Computed values

| compound | space group | functional | remark | energy of formation [eV per atom] |
|---|---|---|---|---|
| Zn6S2SeTe3 | Cm, no. 8 | DFT-PBEsol | - | -0.5 |
| Pd3AsSe | C2/m, no. 12 | DFT-r2SCAN | - | -0.3 |
| Ti6Pt7Al16 | Fm-3m, no. 225 | rVV10 | doubtful: it includes the strain energy of another functional's geometry | -0.7 |
| K4AgAu3C8 | Fmmm | DFT-HSE06 | - | 0.2 |
| Ta3Nb9Cr4 | Pm-3m | r2SCAN-L | doubtful: it includes the strain energy of another functional's geometry | 0.1 |
| Cr3Pd | Pm-3n, no. 223 | DFT-PBEsol | - | 0.2 |
| Sn4SO7 | R3, no. 146 | DFT-PBEsol | - | -1.4 |
| BaPdP | P6_3/mmc, no. 194 | DFT-PBEsol | - | -1.0 |